Simulation summary

formula; space group; theory; aggregate shear-wave velocity V_S [km s⁻¹]; Debye temperature Θ_D from the average sound velocity [K]
ordered MgCdSnSe2.5S0.5; Cm; PBEsol; 2.259; 265.6
GaAl2Cd3Ir6; Cmmm; PET-OMat-S (machine-learned potential); 2.405; 320.9
Tl2CaCl4; C2/m; r²SCAN; 1.395; 147.9
ordered BaZn0.5Cd0.5Sn; C2/m; PBEsol; 2.027; 211.3
ordered AgIn0.5Ga0.5Se0.5Te1.5; P1; PBEsol; 1.639; 176.8
ordered CuGaS0.5Te1.5; C2; PBEsol; 2.225; 255.2
GaHg2CuTe3S; P1; PET-OMat-S (machine-learned potential); 1.659; 178.6
ZrRbKClI3Br2; P1; PBEsol; 1.061; 106.4
SrCa3Se8; P2; PET-OMat-S (machine-learned potential); 1.881; 207.6
Sc6As2PS3; C2/m; PET-MAD-S 1.6 (machine-learned potential); 3.814; 472.4
ordered Zn0.75Cd0.25O2; R-3; MACE-MPA-0 (machine-learned potential); 2.825; 426.6
ordered AlAs0.5Sb0.5; P-4m2; HSE06; 3.076; 343.5
ordered InI0.5Br0.25Cl0.25; Cm; PBEsol; 1.188; 118.0
TaLa2NaS5O; P1; PBEsol; 2.058; 245.5
Sr2ZrPbO6; Pm; PBEsol; 2.204; 276.8
MoVSiGe3; Cm; PET-OMat-S (machine-learned potential); 3.985; 534.8
YBS3; C2/m; PBEsol; 3.248; 415.2
Mn2FeNi9; P-3m1; PBEsol; 3.496; 525.5
Al6Ir2CoTi3; Cmmm; PET-OMat-S (machine-learned potential); 3.410; 459.6
MgHgZnTe3; Cm; PBEsol; 1.618; 170.7
Ir3RuSc4; Im-3m; PET-OMAD-S (machine-learned potential); 2.651; 348.9
Ga2AlPAs2; P3m1; HSE06; 3.363; 396.3
Ta3ZrY4As4; C2/m; PET-OMat-S (machine-learned potential); 2.586; 310.9
ordered Cs2MgSn0.5Si0.5; Amm2; PBEsol; 1.237; 117.7